Calculated properties

When the aqueous oxidation of the Si-As bond of SiH2(OH)-AsH2 (a cluster model of arsenic-doped silicon) by H2O2 (3 further explicit waters, etchant at 1 mol/L, multistep oxidation) is calculated with ωB97M-V/SMD//B3LYP-D4 (remark: this method missed its lab check; the change with temperature is unreliable), the free energy of activation ΔG_act (80 °C, max. rise from reactants or any prior minimum) is 115.3 kJ mol⁻¹ and the base-10 logarithm of the per-bond Eyring rate in s⁻¹ at 80 °C and an etchant concentration of 1 mol L⁻¹ is -4.2.
We ran RPBE ΔSCF on r2SCAN+rVV10 geometries on an N atom (bonded to 2 C and Si, and to W of the surface; one of 2 alike) of intact adsorbed SiMe2(NMe2)2 on bare W(110) surface (coverage 0.88 × 10¹⁴ cm⁻²) (remark: its lab check passed, but had no case like this; at best metastable, as a reacted form is lower) and found that its N 1s core-level binding energy relative to E_F (calibrated against one experimental peak) is 399.87 eV.
We ran ωB97M(2)//PBE0-D3(BJ) on the gas-phase reaction SbH2(SiMe3) → SbH2 + SiMe3 and found that its bond dissociation enthalpy at 298 K is 261.4 kJ mol⁻¹.
We ran TASK on r2SCAN geometries on GaN (P63mc) with Mg on 1.39% of the Ga sites (6.1×10²⁰ cm⁻³) (periodic array of neutral dopants, at the undoped r2SCAN lattice, no spin-orbit coupling) (remark: not checked against measurements) and found that its hole Fermi energy (E_v − E_F) with the acceptors replaced by host atoms and their holes compensated by jellium is 0.105 eV.
We ran B2GP-PLYP-D3(BJ)//ωB97X-D3(BJ) on the gas-phase dissociation GeH2(NH2)2 → GeH(NH2)2 + H (remark: not checked against measurements) and found that its bond cleavage energy at 0 K is 3.38 eV.
We ran scalar-relativistic MP2 on an isolated pair of neutral Fe and Sr atoms (lowest electronic state found, spin-unrestricted) (remark: less sure, as one determinant describes the pair poorly; unlike r2SCAN's) and found that its net number of unpaired spins at a separation of 0.7 Å is 2, its net number of unpaired spins at a separation of 1.6 Å is 0.00, its net number of unpaired spins at a separation of 1.8 Å is 0.00 and its net number of unpaired spins at a separation of 2 Å is 0.00.
When the reaction O-H* + WF6 → O-WF5* + HF at a full inhibitor layer of bis(dimethylamino)dimethylsilane (bound by SiMe2(NMe2)2 + H* → SiC4H12N* + C2H7N; 2.1 per nm²), less one molecule per cell, on a-SiO₂ (4.1 OH/nm²) (in-plane cell area 1.45 nm², pressure of the gas 10 Pa) is calculated with transition-state theory on r2SCAN+rVV10 (remark: not checked against measurements; one patch of a glass that a learned potential made; the reference layer relaxed to a lower form; the slab has a lower form; with estimated vibrations), the log10(net TOF / s⁻¹) at 250 °C, without competing reactions is -4.6, the log10(net TOF / s⁻¹) at 400 °C, without competing reactions is -3.7 and the log10(net TOF / s⁻¹) at 550 °C, without competing reactions is -3.1.
When an isolated pair of neutral La and Bi atoms (lowest electronic state found, relative to the separate atoms) is calculated with scalar-relativistic LDA (remark: not checked against measurements), the pair interaction energy at an interatomic distance of 0.9 Å is 605.8 eV, the pair interaction energy at an interatomic distance of 1 Å is 387.7 eV and the pair interaction energy at an interatomic distance of 1.1 Å is 253.9 eV.
When rutile TiO2 with 1 Zr for Ti in 8 formula units ((001) film at -2% biaxial strain, space group C2/m, the ideal rutile cell's axes a ≤ b, single domain at 0 K and fixed strain) is calculated with DFT (PBEsol) (remark: the same calculation in r2SCAN+rVV10 missed its lab check; functionals disagree on whether it's polar; undoped rutile TiO2 comes out much too soft), the through-thickness large-signal dielectric constant κ for a ±1 MV/cm field swing is 269, the induced polarization along the film normal at E = 1 MV/cm is 23.71 μC cm⁻² and the dielectric energy storage density under a field of 1 MV/cm perpendicular to the film is 9.93 J/cm³.
When iPrOH adsorbed on bare β-Ga2O3(010) (molecular adsorption, coverage 0.73 nm⁻²) is calculated with r2SCAN+rVV10 (remark: the surface is metastable, as it has a lower form), the Bader net charge on the adsorbed molecule or its fragments is 0.06 e and the ΔE_vac on adsorption is -0.72 eV.
When the reaction [C2H3O2]* + Mo(CO)6 → [C2H3O2]Mo(CO)5* + CO at a full inhibitor layer of acetic acid (bound by AcOH + OH* → C2H3O2* + H2O; 5.4 per nm²), less one molecule per cell, on amorphous Al2O3 with 7.2 OH per nm² (1.11 nm² cell) is calculated with optB88-vdW//r2SCAN+rVV10 (remark: not checked against measurements; one patch of a glass that a learned potential made; the reference layer relaxed to a lower form; the slab has a lower form), the ΔE‡ relative to the separated reactants is 0.33 eV, the activation barrier relative to the adsorbed state is 1.21 eV, the energy change of reaction from isolated reactants to adsorbed products is -0.06 eV and the E(separated products) − E(separated reactants) is -0.11 eV.
We ran PBEsol+SOC + Landauer transport on P at the Σ9 (221)[1-10] symmetric tilt grain boundary in fcc Ir (interstitial, 2.25 solute atoms per nm²) (remark: the same calculation in r2SCAN missed its lab check on pure metals' clean boundaries; may not be converged) and found that its segregation-induced change in GB specific resistance is 0.042 fΩ m², its area-normalized resistance is 0.713 fΩ m², its ⟨R⟩, average electron reflection probability is 57.2 % and its Landauer conductance per unit cross-sectional area is 0.8020 ×10¹⁵ S/m².
When the bcc Mo(001) / Ni-terminated CsCl-type NiAl(001) junction (listed from the bottom up, matched at 4:5 surface cells, strained by up to 0.8%, each crystal's close-packed rows turned from the last one's by 27°) is calculated with LAK + Landauer transport (remark: the same calculation in r2SCAN missed its lab check on sharp joins of pure metals; an idealized interface), the area-normalized resistance is 2.35 fΩ m², the mean reflection coefficient for electrons arriving from the bottom Mo layer is 74.2 %, the mean interface reflection probability for electrons from the upper NiAl is 69.3 % and the Landauer conductance per unit cross-sectional area is 0.3050 ×10¹⁵ S/m².
When the gas-phase reaction BCl2(iPr-amd) → BCl2 + iPr-amd (iPr-amd: N,N'-diisopropylacetamidinato) is calculated with a collision-limit estimate on ωB97M(2)//PBE0-D3(BJ) (remark: not checked against measurements), the log10 of the upper limit to the high-pressure-limit rate constant (s⁻¹) at 200 °C is -38.4, the log10 of the upper limit to the high-pressure-limit rate constant (s⁻¹) at 300 °C is -28.1 and the log10 of the upper limit to the high-pressure-limit rate constant (s⁻¹) at 400 °C is -20.8.
We ran transition-state theory on rev-vdW-DF2//r2SCAN+rVV10 (no better than guessing on published processes) on the initial uptake of bis(ethylcyclopentadienyl)ruthenium after the inhibitor (dimethylamino)trimethylsilane (100 Pa; a full layer wherever it stays) on bare Ru(0001) vs. hydroxylated monoclinic ZrO₂(1̄11) (4.5 bridging OH nm⁻²) (precursor partial pressure 10 Pa) (remark: this method missed its lab check on sticking probabilities; first steps on ideal surfaces, not a film's selectivity; this approach missed its lab check on selectivity; uptake on Ru(0001) is rough) and found that its log10 of the uptake selectivity for Ru(0001) over ZrO₂ (ratio of rates) at 150 °C is 64.6.
When an isolated pair of neutral Se and Ba atoms (lowest electronic state found, relative to the separate atoms) is calculated with scalar-relativistic LDA (remark: not checked against measurements), the pair interaction energy at an interatomic distance of 2.2 Å is -3.085 eV and the pair interaction energy at an interatomic distance of 2.4 Å is -4.534 eV.